Calculated properties

HISS run on near-interface Zn_Hf in an a-HfO2/a-InGa3Zn2O8 stack, 0.1 Å from interface 1 in a-InGa3Zn2O8, coordinated by 6 O (remark: one site in one model; the glass itself may hold the carrier; includes a wider rearrangement of the stack; involves a charge at which the stack's own anions bond to each other; not converged with the cell's size; the same calculation in HSE06 missed its lab check) finished: transition level above valence band of amorphous InGa3Zn2O8 (+2/+1) = 0.70 eV